Calculated properties

ordered CuMgHg₁.₅Cd₀.₅GaTe₅ [C2, No. 5] by r2SCAN+rVV10 => volumetric mass density 6.14 g/cm³, formation energy with respect to competing phases 28 meV atom⁻¹, E_coh per atom 2.73 eV atom⁻¹
KNaMgBr₂Cl₂ [Pnma, No. 62] by r²SCAN => volumetric mass density 2.32 g/cm³, formation energy with respect to competing phases 43 meV atom⁻¹, E_coh per atom 3.24 eV atom⁻¹